| Compound | Symmetry | Case | Functional | Remark | Result | experiment |
|---|---|---|---|---|---|---|
| tetragonal intermetallic Zr2NbBi | P4/mmm, no. 123 | (110) surface, 12.9 Å film | AM05 | - | work function 3.7 eV | - |
| tetragonal intermetallic U2Ni2Sn | P4/mbm, no. 127 | - | BEEF-vdW | doubtful: it includes the strain energy of another functional's geometry | formation energy -0.2 eV per atom | - |
| tetragonal magnesium zinc tungsten nitride MgZn2WN4 | I-42m, no. 121 | (100) surface, 11.7 Å film | PBEsol | - | calculated band gap 0.4 eV | - |
| tetragonal intermetallic Zr2Rh2Ag | P4/mbm, no. 127 | - | r²SCAN+SOC | doubtful | density of states within about 0.2 eV of the Fermi level 0.740 states/eV per atom | - |
| La2PtPd5 | Pbam | neutral La vacancy, 32-atom cell, from the pure elements | PBEsol | - | formation energy 5.5 eV | - |
| tetragonal AgGa2AsSe2 | I-4m2, no. 119 | (100) surface, 4.0 Å film | r²SCAN+D4 | - | electron affinity 4.1 eV | - |
| cubic intermetallic Mg4Bi3 | I-43d, no. 220 | - | LDA | doubtful: it includes the strain energy of another functional's geometry | formation energy -0.2 eV per atom | - |
| orthorhombic aluminum arsenate (AlAsO4) | Cmmm, no. 65 | O-site F (F_O) (next to 2 Al and 1 As), 1 in 32 | HSE06 | doubtful: it includes the strain energy of another functional's geometry | substitution energy 0.9 eV | - |
| tetragonal mercury barium copper oxide HgBa2CuO4 | P4/mmm, no. 123 | - | vdW-DF-cx | - | density of states within about 0.4 eV of the Fermi level 0.100 states/eV per atom | - |
| cubic intermetallic Zr2MoRh | Fm-3m, no. 225 | - | PBEsol | - | lowest optical phonon at the zone centre (negative if imaginary) 175.8 cm⁻¹ | - |
| intermetallic NbCo3 | - | (0001)-cut slab, about 14 Å thick, with Ir for the outermost Co | vdW-DF2 | - | density of states within about 0.2 eV of the Fermi level 0.996 states/eV per atom | - |
| In3Al2As5 | C2/m | - | HSE06 | doubtful: it includes the strain energy of another functional's geometry | formation energy -0.2 eV per atom | - |
| Pb7S3SeTe3 | Cm | - | r2SCAN | - | lattice constant a 7.641 Å; lattice constant b 4.415 Å; lattice constant c 25.33 Å | - |
| monoclinic tantalum ruthenium silicide TaRuSi | P2_1/m, no. 11 | - | PBEsol+DMFT | - | largest lasting moment of a d shell in the paramagnet 0.101 μB; largest instantaneous moment of a d shell 1.473 μB; mass enhancement of the quasiparticles 1.078 | - |
| tetragonal intermetallic MnNiCu2 | I-4m2, no. 119 | (100) surface, 5.4 Å film | PBEsol | - | work function 4.6 eV | - |
| orthorhombic Hf2NbZr3GeSi2 | Amm2, no. 38 | - | PET-MAD-S 1.6 (machine-learned potential) | - | shear modulus (Hill average) 64.79 GPa; Young's modulus (Hill average) 165.2 GPa; highest zone-centre vibration of the computed cell 359.2 cm⁻¹; Poisson's ratio (Hill average) 0.275; longitudinal speed of sound in a polycrystal 5.032 km/s; transverse speed of sound in a polycrystal 2.805 km/s | - |
| Ta2Rh3Ni3 | Pmmm | - | r2SCAN | - | density of states within about 0.4 eV of the Fermi level 0.553 states/eV per atom | - |
| orthorhombic tritin tetroxide (Sn3O4) | Pbam, no. 55 | - | PBEsol | - | volume 16 Å³ per atom | - |
| GaAlO2 | R-3m | F substituting for O, 1 in 14 | HSE06 | doubtful: it includes the strain energy of another functional's geometry | substitution energy 0.0 eV | - |
| Au2Cu3Al2 | C2/m | (001) surface, 18.9 Å film | r2SCAN | - | surface energy 1.2 J/m² | - |
| monoclinic tantalum tin platinum selenide TaSn2PtSe8 | Pm, no. 6 | - | LDA | - | density of states within about 0.4 eV of the Fermi level 0.267 states/eV per atom | - |
| orthorhombic intermetallic RuGa2 | Fddd, no. 70 | Ga-site Zn (Zn_Ga), 1 in 32 | HSE06 | - | calculated widest gap near the Fermi level 0.445 eV; calculated gap between filled and empty levels 0.000 eV | undoped RuGa2 (Fddd): optical gap 0.85 eV (300 K, direct) |
| tetragonal copper mercury tin sulfide Cu2HgSnS4 | I-42m, no. 121 | Hg-site As (As_Hg), 1 in 4 | PBEsol | doubtful | net spin moment of the cell 0.242 μB; largest spin moment on one atom 0.032 μB | - |
| monoclinic VPtSSe3 | Cm, no. 8 | atomically thin sheet, 2 layers | r²SCAN+D3(BJ) | doubtful | ionization energy 5.3 eV | - |
| SrCaAl4O8 | Imm2 | neutral O vacancy (site 3 of 3), 42-atom cell, from the pure elements | PBEsol | - | formation energy 6.1 eV | - |
| tetragonal intermetallic Zr2MnPt9 | P4/mmm, no. 123 | - | r²SCAN+rVV10 | - | density of states within about 0.4 eV of the Fermi level 0.506 states/eV per atom; spin polarisation near the Fermi level 11.39 %; largest spin moment on one atom 4.295 μB | - |
| tetragonal ordered Ba0.5Ca0.5 | P4/nmm, no. 129 | - | MS0 | - | density of states within about 0.2 eV of the Fermi level 0.875 states/eV per atom; mean Fermi velocity 2.403 10⁵ m/s | - |
| monoclinic scandium iridium oxide ScIrO4 | P2_1/c, no. 14 | - | r²SCAN+rVV10 | - | density of states within about 0.4 eV of the Fermi level 0.556 states/eV per atom | - |
| orthorhombic ordered In0.5Al0.5P | Pmm2, no. 25 | neutral O interstitial (O_i), 24-atom cell, from the pure elements | PBEsol | - | formation energy -2.1 eV | - |
| tetragonal intermetallic La3Ag2Zn | P4/mmm, no. 123 | (110) surface, 10.6 Å film | HSE06 | - | work function 2.9 eV | - |
| orthorhombic intermetallic Hf6Fe5Co | Immm, no. 71 | - | r2SCAN | - | lowest optical phonon at the zone centre (negative if imaginary) 85.57 cm⁻¹ | - |
| trigonal intermetallic RuNiCu | P3m1, no. 156 | - | HISS | - | density of states within about 0.4 eV of the Fermi level 0.679 states/eV per atom | - |